Computed values

MgPt2In (Fm-3m, cubic)
functional: r²SCAN
D_calc: 13.18 g/cc
mean nearest-neighbour (NN) spacing: 2.788 angstrom
unit-cell edge length a: 6.438 angstrom
average Mg-site bond length (8 nearest neighbors): 2.788 angstrom